SrCaSi [F-43m, #216] was studied in r²SCAN, where its nearest neighbours (Ca–Si) equals 3.20 Å and its nearest neighbours (Sr–Si) equals 3.20 Å.

Within r²SCAN, AgGa2Sn2 [P4/mbm] is found to have a nearest neighbours (Ga–Ga) of 2.60 Å, a nearest neighbours (Ag–Ga) of 2.78 Å and a nearest neighbours (Ga–Sn) of 2.87 Å.